At the PBE level, TiSiO₄ in Pmc2₁ shows a bulk modulus K of 30 GPa.